{"compound": "TiN (titanium nitride)", "space_group": "Fm-3m", "system": "cleavage along a (100) plane doped with F at N sites, 2.79 F/nm² (1 per 4 in-plane primitive cells), charge-neutral cell, cleaved between planes 2.12 Å apart, Ti and N in the outermost layer of both faces", "method": "PBEsol on rescaled r2SCAN geometries", "remark": "not checked against measurements", "change in the rigid work of separation per F atom (from the pure crystal's) [eV]": -0.64, "peak traction (in rigid separation, estimated at r2SCAN's peak opening) [GPa]": 30.5, "relative change in the peak traction (from the pure crystal's, estimated at r2SCAN's peak opening) [%]": -9.0}